Simulation summary

- MnPS3 (manganese phosphorus trisulfide), 2D sheet: rSCAN (remark: not the ground state) ionization energy 5.35 eV